Computed values

At the QSGW with the vertex level, scheelite-type PbWO4 [I41/a] (on the r2SCAN structure) shows a calculated band gap of 5.6 eV. Experiment gives it a band gap of 3.9 eV (scheelite). At the B3LYP level, rock-salt strontium selenide [Fm-3m, no. 225] shows a calculated band gap of 3.7 eV. In the lab, SrSe (Fm-3m) shows an optical gap of 3.73 eV (NaCl type, 300 K, absorption edge). According to r2SCAN0, Cs2In2(Te4O10)(TeO3)2 [P-1, no. 2] (single point on the r2SCAN geometry) has a calculated band gap of 5.4 eV. According to BLYP, alpha-anhydrous borax [P-1, no. 2] has a calculated band gap of 4.6 eV.